Computed values

| formula | symmetry | system | functional | ΔE<sub>f</sub> [eV] |
|---|---|---|---|---|
| MnCu3Te4 | P-43m | neutral Cu vacancy, 32-atom cell, from the pure elements | PET-OMat-S (machine-learned potential) | 0.59 |
| Cd<sub>5</sub>S<sub>2</sub>Se<sub>3</sub> | Cm, #8 | neutral point defect V<sub>Se</sub> (site 2 of 3), 30-atom supercell, referenced to the pure elements | hybrid DFT (HSE06) | 3.03 |